Simulation summary

r2SCAN ΔSCF predicts that a Zn atom (with a share of the trapped electrons; neighbours O at 2.03, 2.03 and 2.30 Å; nearest metal Ga at 2.55 Å; 5.51 Å from the defect) at interstitial H (charge -1; as a hydroxyl; nearest metals Zn at 2.5 Å, Zn at 2.5 Å, Ga at 2.7 Å, In at 2.9 Å and Ga at 3.0 Å) in amorphous InGaZnO4 (remark: not checked against measurements; a learned potential made the glass; it may ionize in a larger cell; metals trap two of the electrons, and in HSE06 such forms are almost never as stable as charge +1; without the cell's charged background, about 0.2 eV higher per unit of positive charge) has a core-level Zn 2p binding-energy shift (relative to its element's mean in the defect-free film) of -0.27 eV.